DFT results

| Crystal | Space group | System | Theory | Remark | Result |
|---|---|---|---|---|---|
| nickel monoaluminide | Pm-3m, cubic | free-standing 1.29 nm thick (100) film, thickness 9 atomic layers, two Al-terminated surfaces, plus an ordered top-side N adlayer, areal density 6.1 at./nm², T = 300 K, I ∥ [011] | RPBE on rescaled r2SCAN geometries | not checked against measurements | width-normalized ballistic conductance 14.2 G₀/nm; area-normalized ballistic conductance 0.838 ×10¹⁵ S/m²; ballistic conductance per unit area normalised by its bulk value 0.841; CRTA conductivity divided by the bulk value at identical τ 0.706; ballistic conductance relative to the clean film along the same crystal direction 0.870 |
| platinum silicide | Pnma, orthorhombic | free-standing 0.9 nm thick (010) film, 5 ML, T = 300 K, I ∥ [100] | RPBE on rescaled r2SCAN geometries | not checked against measurements | width-normalized ballistic conductance 4.41 G₀/nm; area-normalized ballistic conductance 0.374 ×10¹⁵ S/m²; ballistic conductance per unit area normalised by its bulk value 0.861; CRTA conductivity divided by the bulk value at identical τ 0.571 |
| gold | Fm-3m, cubic | free-standing 0.44 nm thick (110) film, 3 ML, T = 300 K, I ∥ [1-10] | PBEsol + non-self-consistent spin-orbit coupling on rescaled r2SCAN geometries | not checked against measurements | width-normalized ballistic conductance 5.77 G₀/nm; area-normalized ballistic conductance 1.03 ×10¹⁵ S/m²; ballistic conductance per unit area normalised by its bulk value 1.13; CRTA conductivity divided by the bulk value at identical τ 1.06 |
| nickel disilicide | Fm-3m, cubic | free-standing 3.11 nm thick (111) film, slab of 30 atomic planes cleaved to leave Si 0.78 Å above the underlying Ni plane on each face, conduction along [1-21] at 300 K | PBEsol on rescaled r2SCAN geometries | not checked against measurements | width-normalized ballistic conductance 19.4 G₀/nm; area-normalized ballistic conductance 0.482 ×10¹⁵ S/m²; ballistic conductance per unit area normalised by its bulk value 0.792; CRTA conductivity divided by the bulk value at identical τ 0.660 |
| titanium disilicide | Cmcm, orthorhombic | free-standing 0.46 nm thick (110) film, 8 atomic planes, both surfaces truncated at the Si plane 0.40 Å above the next Si plane, current in the [001] direction at 300 K | RPBE on rescaled r2SCAN geometries | not checked against measurements | ballistic-limit G/W (chemical potential shift Δμ = -0.2 eV) 2.24 G₀/nm; ballistic-limit G/W (chemical potential shift Δμ = -0.1 eV) 3.25 G₀/nm; ballistic-limit G/W (chemical potential shift Δμ = +0.1 eV) 4.91 G₀/nm; ballistic-limit G/W (chemical potential shift Δμ = +0.2 eV) 4.36 G₀/nm |
| iridium | Fm-3m, cubic | free-standing 4.04 nm thick (100) film, 21 ML, T = 300 K, I ∥ [011] | r2SCAN meta-GGA | not checked against measurements; a lower magnetic state may have been missed | width-normalized ballistic conductance 88.5 G₀/nm; area-normalized ballistic conductance 1.69 ×10¹⁵ S/m²; ballistic conductance per unit area normalised by its bulk value 0.845; CRTA conductivity divided by the bulk value at identical τ 0.734 |
| copper | Fm-3m, cubic | free-standing 0.76 nm thick (110) film, 6 ML, T = 300 K, I ∥ [1-10] | PBEsol on rescaled r2SCAN geometries | not checked against measurements | ballistic-limit G/W (chemical potential shift Δμ = -0.2 eV) 12.4 G₀/nm; ballistic-limit G/W (chemical potential shift Δμ = -0.1 eV) 12.8 G₀/nm; ballistic-limit G/W (chemical potential shift Δμ = +0.1 eV) 13.3 G₀/nm; ballistic-limit G/W (chemical potential shift Δμ = +0.2 eV) 12.7 G₀/nm |
| Al3Sc | Pm-3m | free-standing 1.18 nm thick (111) film, 5 atomic layers, with 3.5 N atoms/nm² adsorbed in an ordered layer on the top face, 300 K, current along [10-1] | r2SCAN meta-GGA | not checked against measurements | ballistic-limit G/W (chemical potential shift Δμ = -0.2 eV) 5.45 G₀/nm; ballistic-limit G/W (chemical potential shift Δμ = -0.1 eV) 5.35 G₀/nm; ballistic-limit G/W (chemical potential shift Δμ = +0.1 eV) 4.40 G₀/nm; ballistic-limit G/W (chemical potential shift Δμ = +0.2 eV) 4.95 G₀/nm |